Calculated properties

Crystal & Space group & System & Theory & Remark & Result & experiment \\
\hline
BiSbSe3 & - & neutral Sb vacancy in a sheet, 35-atom cell & revTPSS & - & work function 5.73 eV & - \\
ordered In$_{0.5}$Ga$_{0.5}$P(11$\bar{2}$0) surface & P3m1, no. 156 & 10.0 Å thick layer & HSE06 hybrid DFT & - & theoretical smallest direct gap 2.291 eV & bulk In0.5Ga0.5P (alloy, F-43m): band gap 1.9 eV (298 K, direct, random alloy (disordered Ga/In)) \\
GeC & Imm2, no. 44 & - & rev-vdW-DF2 & - & formation energy 0.76 eV/atom & - \\
NaSn$_2$As$_2$(11$\bar{2}$0) surface & R$\bar{3}$m, no. 166 & 8.1 Å thick layer & r2SCAN meta-GGA & doubtful: it includes the strain energy of another functional's geometry & surface energy 0.65 J/m2 & - \\
Fe$_5$Co & Cmmm, no. 65 & - & PET-OMat-S (machine-learned potential) & - & volume 11.5 Å³/atom & - \\
rock-salt YS & - & neutral Y vacancy defect ($\mathrm{Vac_{Y}}$), Y-rich limit, 32-atom supercell & DFT-LDA & doubtful: it includes the strain energy of another functional's geometry & formation energy 1.95 eV & - \\
Ge$_5$C$_3$ & Pmm2, no. 25 & P-on-C substitution ($\mathrm{P_{C}}$) (site 2 of 2), with 8.33% phosphorus & DFT (PBE) & - & density of states within about 0.4 eV of the Fermi level 0.124 states/eV per atom & - \\
ordered Mg$_{0.5}$Zn$_{0.5}$O & P$\bar{4}$m2, no. 115 & neutral O vacancy defect ($\mathrm{Vac_{O}}$), 32 atoms per supercell, pure elements as reference & DFT-LDA & doubtful & formation energy 5.36 eV & - \\
MoSTe & P3m1 & sheet, 1 layer & PBE+D3(BJ) & doubtful & electron affinity 4.76 eV & - \\
AlAs & - & (001) film, about 8 Å thick, with B for the outermost Al & DFT (PBE) & - & work function 5.26 eV & - \\
L21 MnFe$_2$Al & - & Co-on-Fe substitution ($\mathrm{Co_{Fe}}$), on 1 of 16 sublattice sites & PET-OMat-S (machine-learned potential) & not the ground state & substitution energy -0.25 eV & - \\
B2 RuAl & - & neutral Ru vacancy defect ($\mathrm{Vac_{Ru}}$), Al-rich limit, 32-atom supercell & r2SCAN meta-GGA & - & formation energy 0.25 eV & - \\
HfTi$_2$Si$_3$C$_6$(010) surface & Cm, no. 8 & 9.7 Å thick layer & DFT (PBEsol) & - & ionization energy 4.40 eV & - \\
NaScZn$_4$N$_4$(100) surface & P2/m, no. 10 & 17.3 Å thick layer & DFT (PBE) & - & electron affinity 2.31 eV & - \\
MgCuAl2 & Cmcm & (001) surface, 3.6 Å film & PBE+D3(BJ) & - & density of states within about 0.2 eV of the Fermi level 0.830 states/eV per atom & - \\
AuCuSn2 & Pnnm & (010) surface, 3.6 Å film & DFT (PBEsol) & - & density of states within about 0.2 eV of the Fermi level 0.532 states/eV per atom & - \\